Computed values

* Co$_{2}$Mn$_{2}$Y [I4/mmm]: MACE-MPA-0 (machine-learned potential) (remark: not the ground state) bulk modulus 80 GPa
* C$_{3}$Y$_{2}$Zr [P-3m1], cell parameters taken from Y$_{2}$ZrN$_{3}$: LAK density of states within about 0.2 eV of the Fermi level 0.549 states/eV per atom
* Pd$_{3}$Si$_{4}$ [C2/m]: DFT-PBEsol density of states within about 0.2 eV of the Fermi level 0.308 states/eV per atom
* Co$_{3}$FePd [P-1], P-1 configuration, 62% heteroatomic pairs: DFT-HSE06 magnetic moment 1.9 μB/atom
* Bi$_{2}$CdSn [P4/mmm]: DFT-HSE06 calculated band gap 0.0 eV
* HgCd6S7 [R3m]: PET-OMat-S (machine-learned potential) formation energy -0.6 eV/atom
* AtCl$_{2}$I [P-1], at p = 0.5 GPa: HSE06+D3 calculated smallest direct gap 1.409 eV
* CoInMn$_{2}$ [F-43m]: SOGGA (remark: doubtful) density of states within about 0.2 eV of the Fermi level 0.534 states/eV per atom, mean Fermi velocity 1.753 10⁵ m/s, spin polarisation near the Fermi level 18.77 %, largest spin moment on one atom 3.070 μB
* CdO$_{4}$SiZn [P2/m]: DFT-PBEsol onset of strong absorption (10 per μm) 3.348 eV, reflectance at 589 nm 15.52 %, refractive index at 589 nm 2.299, extinction coefficient at 589 nm 0.038, refractive index at 193 nm 2.107, extinction coefficient at 193 nm 0.677
* Ga$_{2}$In$_{2}$STe$_{3}$ [P3m1]: HLE17 electron effective mass 0.16 m_e
* Cu$_{2}$InSn [P-3m1], P-3m1 configuration, 75% heteroatomic pairs: DFT-HSE06 (remark: doubtful: it includes the strain energy of another functional's geometry) formation energy 0.0 eV/atom
* KMgPO$_{4}$ (potassium magnesium phosphate) [P2$_{1}$/c]: DFT-r2SCAN (remark: without LO-TO splitting) highest zone-center phonon 1148 cm-1